compound & space group & functional & bulk modulus [GPa] \\
\hline
Pt$_5$InAs & P4/mmm, No. 123 & r²SCAN & 210 \\
TlNi3ScHf3Te8 & P3m1 & r²SCAN & 22 \\
cupric oxide & P4$_2$/m, No. 84 & r2SCAN+U & 179 \\
delafossite copper indium oxide & - & r2SCAN+rVV10 & 144 \\
AlB2-type BaGa$_2$ & - & r²SCAN & 41 \\
SnGeTeSe & Cm, No. 8 & r²SCAN & 29 \\
Zr$_2$TiCl$_6$ & P6$_3$/m, No. 176 & r2SCAN+U+rVV10 & 35 \\
CoScTe & F$\bar{4}$3m, No. 216 & r²SCAN & 121 \\
TeSe$_2$ & C2, No. 5 & r2SCAN+rVV10 & 22 \\
Fe2AlSi3 & P21/c & r²SCAN & 156 \\
Be$_2$Ga$_2$SnO$_7$ & Cmc2$_1$, No. 36 & r²SCAN & 174 \\
Nd$_3$Th$_4$N$_7$ & R3, No. 146 & r²SCAN & 167 \\